Compound & Symmetry & Case & Method & Computed energy gap [eV] \\
\hline
Cu$_{2}$GaInSe$_{4}$ & #82 & (001) in-plane biaxial strain of -1.2% & r²SCAN & 0.33 \\
rock-salt MgS & Fm-3m & - & HSE06@PBE & 3.84 \\